{"formula": "the reaction CH2N* → HCN* + H* on Mo(111)", "xc": "rev-vdW-DF2", "remark": "not checked against measurements", "ΔE of reaction with adsorbates at infinite separation [eV]": -0.44}
{"formula": "the reaction cyclo[C(CHC)CHCHCHCH]* + O* → cyclo[C(CHC)CCHCHCH]* + OH* on Ru(0001)", "xc": "r²SCAN+rVV10//rev-vdW-DF2", "remark": "not checked against measurements", "ΔE of reaction with adsorbates at infinite separation [eV]": 1.39}